DFT results

* triclinic Ni4RhGa (No. 2): DFT (r2SCAN) net spin moment 0.40 μ_B/atom
* orthorhombic Be2Te7Cl6 (No. 58): r2SCAN+rVV10 DOS effective mass m_d* of the conduction band 3.6 m0, effective conduction band density of states (300 K) 1.7e+20 per cm³, energy separation between the two lowest conduction bands 0.00 eV, hole mass 1.2 m0, hole density-of-states effective mass 1.9 m0, effective density of states for holes at T = 300 K 6.8e+19 per cm³
* rhombohedral NaLa2USe6 (No. 146): r2SCAN+rVV10 mean Bader atomic volume of sodium 9.4 Å^3, mean Bader atomic volume of lanthanum 23.5 Å^3, mean Bader atomic volume of uranium 19.6 Å^3, mean Bader atomic volume of selenium 38.0 Å^3
* RbPuCl6 (P-31c): r2SCAN+rVV10 net spin moment 0.00 μ_B/atom
* rhombohedral Y3O (No. 167): DFT (r2SCAN) DOS(E_F) 0.81 per eV per atom
* tetragonal HfTa5Mn4 (No. 123): DFT (r2SCAN) bare Drude plasma energy 3.78 eV, minimum unscreened plasma energy over polarizations 3.01 eV, first (lowest) plasmon energy 21.15 eV, solar absorptance of an opaque sample 42 %, luminous transmittance of a 10 nm thick film 13 %, width of the energy range where the principal components of Re ε differ in sign 0.00 eV
* NbNiZn2 (P4/mmm): DFT (r2SCAN) Drude plasma frequency 5.54 eV, v_F,rms 5.64 ×10⁵ m/s, ρλ 9.63 ×10⁻¹⁶ Ω m², minimum unscreened plasma frequency 5.14 eV, Drude plasma energy (maximum over directions) 5.73 eV, ρλ product along the best axis 8.70 ×10⁻¹⁶ Ω m²
* hexagonal V3Se4S2 (No. 187): r2SCAN+rVV10 EFG V_zz (S) -5.18 ×10²¹ V/m², EFG asymmetry parameter η at the S site 0.00, S quadrupolar coupling constant C_Q (absolute value) 8.69 MHz, highest NQR transition frequency for S 4.34 MHz
* orthorhombic TeF4 (No. 19): DFT (r2SCAN) r2SCAN gap without SOC 4.99 eV
* monoclinic Al2O3 (No. 13): DFT (r2SCAN) Al 3p PDOS per atom integrated over occupied states 0.7, band center ε_3p − E_VBM of occupied Al states -4.48 eV, O 2p PDOS per atom integrated over occupied states 5.2, band center ε_2p − E_VBM of occupied O states -3.37 eV
* triclinic CdV2(P2O7)2 (No. 2): r2SCAN+U elastic modulus c11 162 GPa, elastic modulus c12 62.4 GPa, elastic modulus c13 59.5 GPa, elastic modulus c22 192 GPa, elastic modulus c23 67.6 GPa, elastic modulus c33 127 GPa
* monoclinic VSe4I (No. 15): r2SCAN+rVV10 ⟨q_Bader⟩(V) 1.38 e, ⟨q_Bader⟩(Se) -0.31 e, ⟨q_Bader⟩(I) -0.15 e
* EuIr2 (Fd-3m): DFT (r2SCAN) DOS(E_F) 1.42 per eV per atom
* triclinic RbSnSe2S (No. 2): r2SCAN+rVV10 mean atomic volume 30.1 Å^3/atom
* orthorhombic YRh2B (No. 63): DFT (r2SCAN) absorptive part of the interband relative permittivity at 0.5 eV 51, absorptive part of the interband relative permittivity at 0.75 eV 61, absorptive part of the interband relative permittivity at 1 eV 36, absorptive part of the interband relative permittivity at 1.25 eV 28, absorptive part of the interband relative permittivity at 1.5 eV 26, absorptive part of the interband relative permittivity at 2 eV 22
* monoclinic Pd3Pt2Bi2 (No. 12): DFT (r2SCAN) bare Drude plasma energy 4.59 eV, minimum unscreened plasma energy over polarizations 3.78 eV, first (lowest) plasmon energy 10.40 eV, −ε_1/ε_2 at 633 nm 0.30, solar absorptance of an opaque sample 36 %, luminous transmittance of a 10 nm thick film 23 %